With harmonic transition-state theory on r2SCAN+rVV10//rev-vdW-DF2, we obtain for dissociation of adsorbed cyclo[CCH₂CH₂CHCHCH₂CH₂CH] into cyclo[CCCH₂CH₂CHCHCH₂CH₂]* and H* on Ru(0001) (remark: the same calculation in rev-vdW-DF2 missed its lab check on barriers) a log10 k_fwd (s⁻¹) at 200 °C of 13.0, a log10 k_fwd (s⁻¹) at 300 °C of 13.1, a log10 k_fwd (s⁻¹) at 400 °C of 13.1 and a base-10 logarithm of the per-site reverse rate constant in s⁻¹ at 300 °C and unit coverages of 7.1.

With harmonic transition-state theory on RPBE//rev-vdW-DF2, we obtain for the reaction AlH(iPr-amd)* → Al(iPr-amd)* + H* on Cu(111) (iPr-amd: N,N'-diisopropylacetamidinate) a log10 k_fwd (s⁻¹) at 200 °C of 12.7, a log10 k_fwd (s⁻¹) at 300 °C of 12.9, a log10 k_fwd (s⁻¹) at 400 °C of 13.0 and a base-10 logarithm of the per-site reverse rate constant in s⁻¹ at 300 °C and unit coverages of 11.5.

With harmonic transition-state theory on RPBE//rev-vdW-DF2, we obtain for CO₂(ads) → CO(ads) + O(ads) on hexagonal MoSi₂(101̄1) (Si termination) (remark: the reactant is unbound in this method, so this means little) a log10 k_fwd (s⁻¹) at 200 °C of 11.9, a log10 k_fwd (s⁻¹) at 300 °C of 12.4 and a log10 k_fwd (s⁻¹) at 400 °C of 12.7.

With harmonic transition-state theory on optB88-vdW//rev-vdW-DF2, we obtain for the reaction between surface-bound Ta(NH)I₂ and one hydrogen adatom to give Ta(NH)I and HI, both adsorbed, on the N-terminated (101̄1) face of epsilon-phase TaN (remark: the same calculation in rev-vdW-DF2 missed its lab check on barriers; no saddle, and the path may rise further) a log10 of the forward rate coefficient in s⁻¹ per surface site at 200 °C, for unit coverages of the reactants of -17.5, a log10 of the forward rate coefficient in s⁻¹ per surface site at 300 °C, for unit coverages of the reactants of -12.2, a log10 of the forward rate coefficient in s⁻¹ per surface site at 400 °C, for unit coverages of the reactants of -8.5 and a base-10 logarithm of the per-site reverse rate constant in s⁻¹ at 300 °C and unit coverages of 8.5.

With harmonic transition-state theory on RPBE//rev-vdW-DF2, we obtain for the Rh(211)-mediated conversion of Rh(cyclo[C(CHCH₃)CHCHCHCH])(1,3-CHD)* to Rh(1,3-CHD)* and cyclo[C(CHCH₃)CHCHCHCH]* (chd: 1,3-cyclohexadiene) a log10 k_fwd (s⁻¹) at 200 °C of 8.8, a log10 k_fwd (s⁻¹) at 300 °C of 9.4, a log10 k_fwd (s⁻¹) at 400 °C of 9.9 and a base-10 logarithm of the per-site reverse rate constant in s⁻¹ at 300 °C and unit coverages of 2.7.

Calculations on hfac ligand loss from Ir(hfac)(CO)* to give Ir(CO)* and hfac* on Ir(111) (hfac: hexafluoroacetylacetonate) with harmonic transition-state theory on r2SCAN+rVV10//rev-vdW-DF2 (remark: the same calculation in rev-vdW-DF2 missed its lab check on barriers; DFT didn't follow the whole path) yield a log10 k_fwd (s⁻¹) at 200 °C of 5.9, a log10 k_fwd (s⁻¹) at 300 °C of 7.1, a log10 k_fwd (s⁻¹) at 400 °C of 7.9 and a base-10 logarithm of the per-site reverse rate constant in s⁻¹ at 300 °C and unit coverages of 8.7.

With harmonic transition-state theory on rev-vdW-DF2, we obtain for Ti(CH₂)(CH₃)(a) → Ti(CH₃)(a) + CH₂(a), TiN(100), N/Ti termination (remark: this method missed its lab check on barriers) a log10 k_fwd (s⁻¹) at 200 °C of -8.1, a log10 k_fwd (s⁻¹) at 300 °C of -4.5, a log10 k_fwd (s⁻¹) at 400 °C of -1.9 and a base-10 logarithm of the per-site reverse rate constant in s⁻¹ at 300 °C and unit coverages of 12.2.

Calculations on loss of hydrogen to the surface, cyclo[CCHCHCHCH]* → cyclo[CCCHCHCH]* + H*, on Ni-terminated δ-Ni₂Si(100) (axes b < a < c) with harmonic transition-state theory on optB88-vdW//rev-vdW-DF2 (remark: the same calculation in rev-vdW-DF2 missed its lab check on barriers) yield a log10 k_fwd (s⁻¹) at 200 °C of 6.6, a log10 k_fwd (s⁻¹) at 300 °C of 7.8, a log10 k_fwd (s⁻¹) at 400 °C of 8.7 and a base-10 logarithm of the per-site reverse rate constant in s⁻¹ at 300 °C and unit coverages of 8.4.

With harmonic transition-state theory on optB88-vdW//rev-vdW-DF2, we obtain for the reaction Zr(N(CH3)2)2(Cp)* → Zr(N(CH3)2)(Cp)* + N(CH3)2* on Si-terminated ZrSi2(021) (axes c < a < b) (remark: the same calculation in rev-vdW-DF2 missed its lab check on barriers; the barrier may be far too high, as the path may not begin at the reactant's lowest pose) a log10 k_fwd (s⁻¹) at 200 °C of 9.6, a log10 k_fwd (s⁻¹) at 300 °C of 10.2, a log10 k_fwd (s⁻¹) at 400 °C of 10.7 and a base-10 logarithm of the per-site reverse rate constant in s⁻¹ at 300 °C and unit coverages of 3.3.

Calculations on loss of N(CH₃)₂ from surface-bound Al(CH₂CHCH₂)(N(CH₃)₂), giving Al(CH₂CHCH₂)* + N(CH₃)₂*, on Al/Co-terminated CoAl(110) with harmonic transition-state theory on optB88-vdW//rev-vdW-DF2 (remark: the same calculation in rev-vdW-DF2 missed its lab check on barriers) yield a log10 k_fwd (s⁻¹) at 200 °C of 4.1, a log10 k_fwd (s⁻¹) at 300 °C of 5.7, a log10 k_fwd (s⁻¹) at 400 °C of 6.9 and a base-10 logarithm of the per-site reverse rate constant in s⁻¹ at 300 °C and unit coverages of 8.8.

Calculations on CH₃C(O)O* + O* → CH₂C(O)O* + OH* on Mo(111) with harmonic transition-state theory on optB88-vdW//rev-vdW-DF2 (remark: the same calculation in rev-vdW-DF2 missed its lab check on barriers) yield a log10 of the forward rate coefficient in s⁻¹ per surface site at 200 °C, for unit coverages of the reactants of 6.1, a log10 of the forward rate coefficient in s⁻¹ per surface site at 300 °C, for unit coverages of the reactants of 7.0, a log10 of the forward rate coefficient in s⁻¹ per surface site at 400 °C, for unit coverages of the reactants of 7.7 and a base-10 logarithm of the per-site reverse rate constant in s⁻¹ at 300 °C and unit coverages of 10.1.

With harmonic transition-state theory on rev-vdW-DF2, we obtain for the reaction Ti(N(CH3)2)* + H* → Ti* + HN(CH3)2* on Si-terminated C54-TiSi2(111) (remark: this method missed its lab check on barriers; only an estimate, as no saddle converged) a log10 of the forward rate coefficient in s⁻¹ per surface site at 200 °C, for unit coverages of the reactants of -1.6, a log10 of the forward rate coefficient in s⁻¹ per surface site at 300 °C, for unit coverages of the reactants of 1.0, a log10 of the forward rate coefficient in s⁻¹ per surface site at 400 °C, for unit coverages of the reactants of 2.8 and a base-10 logarithm of the per-site reverse rate constant in s⁻¹ at 300 °C and unit coverages of 9.2.